Calculated properties

Compound; System; Functional; Remark; q_Bader(ads) [e]; Change in work function due to adsorption [eV]; Largest harmonic frequency of the adsorbed species [cm⁻¹]
NbCl5 adsorbate on the silicon-terminated (10-12) face of NbSi2 already covered by 13.7 additional silicon atoms per square nanometer; simulation cell of 1.53 nm² in the surface plane; rev-vdW-DF2; "a ligand has nearly left the adsorbed molecule; the layer has a lower arrangement that the search missed"; -0.68; 0.37; 401